DFT results

LDA+U run on NaAg2TiF7 (Cm) (remark: doubtful: it includes the strain energy of another functional's geometry) finished: enthalpy of mixing ΔH_mix from the R3m end members Ag3TiF7 and Na3TiF7 = 5.211 meV per atom